Computed values

Co1 V15 (Cmmm) by HSE (remark: doubtful: it relaxed to a cell whose proportions differ from the given one's by over 8%) -> density of states within about 0.4 eV of the Fermi energy 0.900 states/eV per atom
Ag4Zn (C2/m), Cd substituting for Ag, 1 in 24 by r²SCAN -> density of states within about 0.4 eV of the Fermi energy 0.264 states/eV per atom
MnNiCu2 (I-4m2), neutral Cu-on-Ni antisite, 32-atom cell by GGA-PBEsol -> density of states within about 0.4 eV of the Fermi energy 0.465 states/eV per atom, spin polarization near E_F -4.78 %, net magnetic moment of the simulation cell (spin only) 31.7 Bohr magnetons, max. atomic spin moment m_s 3.386 Bohr magnetons
HfCuGe2 (P4/nmm), Y substituting for Hf, 1 in 8 by optPBE-vdW -> density of states within about 0.4 eV of the Fermi energy 0.390 states/eV per atom